Simulation summary

Crystal  Space group  Case  Functional  Remark  Result
4H-Ge  -  biaxially strained by -1.2% in the (0001) plane  RPBE  -  energy relative to the unstrained cell 3.272 meV/atom; mean in-plane stress, positive in tension -1.637 GPa
LiCaPbNbO6  F-43m  -  DFT (PBEsol)  without LO-TO splitting  top optical phonon 869 cm⁻¹
Sn₃P₄  P6₃/m, #176  -  DFT (PBEsol)  -  energy of formation 0.26 eV per atom
delafossite AlAuO₂  R3̄m, #166  -  PBE+U  -  volume 11.6 Å³ per atom